When Ga incorporated on the Zn sublattice (GaZn) in anti-bixbyite zinc nitride (1 of 24 replaced) is calculated with HSE (remark: doubtful), the ΔE_sub is 0.5 eV.
We ran r2SCAN+rVV10 on Se incorporated on the S sublattice (SeS) (site 6 of 6) in Sn2Pb3MgS6 in P3m1, trigonal (1 of 18 replaced) (remark: doubtful: it includes the strain energy of another functional's geometry) and found that its ΔE_sub is 0.4 eV.